{"compound": "Au8Cs2Rb2As3P", "space_group": "C222", "method": "PBEsol", "remark": "doubtful", "refractive index at 589 nm": 2.809}
{"compound": "Ga2Zn2YSr", "space_group": "P-3m1", "method": "WC", "density of states within about 0.2 eV of the Fermi level [states/eV per atom]": 0.404}
{"compound": "Cu2TeBr6", "space_group": "R-3", "method": "DD-PBE0", "calculated widest gap near the Fermi level [eV]": 2.272, "calculated gap between filled and empty levels [eV]": 2.272}
{"compound": "Al2CuAgS4", "space_group": "I-42m", "system": "(100) facet, 5.3-Å-thick slab", "method": "HSE06", "electron affinity [eV]": 4.75}
{"compound": "PdMgSrGe2", "space_group": "I-4m2", "method": "SCAN+rVV10", "density of states within about 0.2 eV of the Fermi level [states/eV per atom]": 0.324}
{"compound": "TaCa3N3", "space_group": "Cmcm", "method": "HSE06", "lattice constant a [Å]": 8.734, "lattice constant b [Å]": 10.64, "lattice constant c [Å]": 5.156, "density [g/cm³]": 4.759, "mean distance to the nearest neighbour [Å]": 2.156, "shortest distance between two atoms [Å]": 1.933}
{"compound": "BaSrPd2Pb6", "space_group": "Amm2", "method": "PBEsol", "bulk modulus [GPa]": 54}
{"compound": "aluminum tetraoxycarbide", "space_group": "Cmc2_1", "system": "Ge dopant on a C site (Ge_C), 1 in every 6 substituted", "method": "HLE16", "calculated widest gap near the Fermi level [eV]": 3.915, "calculated gap between filled and empty levels [eV]": 3.915}
{"compound": "SnMn", "space_group": "P6/mmm", "method": "PBEsol", "volume [Å³ per atom]": 17.9}
{"compound": "GaCo2Nb", "space_group": "Fm-3m", "system": "(110) facet, 6.2-Å-thick slab", "method": "PBEsol", "work function [eV]": 4.48}
{"compound": "NbBC", "space_group": "P-6m2", "method": "r2SCAN", "density of states within about 0.4 eV of the Fermi level [states/eV per atom]": 0.340}
{"compound": "InGaAl4P6", "space_group": "P3m1", "system": "neutral Al-on-In antisite, 48-atom cell, from the pure elements", "method": "r2SCAN", "formation energy [eV]": -1.00}